Calculated properties

Iron diffusion by exchange with a vacancy in NbSi₂ in #180 (substituting for Nb, as a complex with a vacant Nb site) was studied in r²SCAN, where its Bader charge of Fe (at the transition state) equals 0.18 e, its magnetic moment of Fe (at the transition state) equals 2.07 μB, its relaxation volume (at the transition state) equals -3.4 Å³, its shortest Fe-Si distance (at the transition state) equals 2.42 Å and its shortest Fe-Nb distance (at the transition state) equals 3.12 Å.